DFT results

| compound | symmetry | case | theory | result |
|---|---|---|---|---|
| Al$_3$PO$_7$ | R3m | neutral missing O atom (VO) (4-fold site), 33-atom cell | HSE06 | theoretical widest gap in the density of states around E$_F$ 5.736 eV; theoretical energy separation between the highest filled and lowest empty states 5.736 eV |
| V$_2$ReMoS$_8$ | Pmm2 | neutral missing S atom (Va$_{\mathrm{S}}$) (next to 2 Re and 1 V), 24-atom cell | LDA | D(E) averaged from about 0.4 eV below to about 0.4 eV above E$_F$ 0.415 states/eV per atom |
| SrHfP2 | R3m | (11-20) surface, 9.6 Å film | r2SCAN | electron affinity (EA) 3.3 eV |
| ordered CdTe$_{0.25}$Se$_{0.5}$S$_{0.25}$ | Cm | - | PBEsol | hole conductivity effective mass (directional harmonic mean) 0.175 m_e; ΔH$_{mix}$ relative to Cd$_2$SeS (Pmc21) and Cd$_2$TeSe (Pmc21) 13.79 meV atom⁻¹ |